Cd<sub>3</sub>Zn<sub>2</sub>Se<sub>2</sub>S<sub>2</sub>Te (Imm2, No. 44) / r²SCAN+SOC (remark: doubtful: it includes the strain energy of another functional's geometry) / energy relative to the composition-weighted average of Cd<sub>3</sub>Zn<sub>2</sub>Se<sub>4</sub>Te and Cd<sub>3</sub>Zn<sub>2</sub>S<sub>4</sub>Te in their Imm2 forms -1.622 meV per atom